formula	space group	system	functional	max. displacement of host atoms [Å]
ZrTa2C3	C2/c	neutral H interstitial, 36-atom cell	r2SCAN meta-GGA	0.178
ZrSe₂Br₂	C2/m, No. 12	neutral vacancy on the Se sublattice (V(Se)) (site 2 of 2), supercell size: 30 atoms	r2SCAN+D3(BJ)	1.082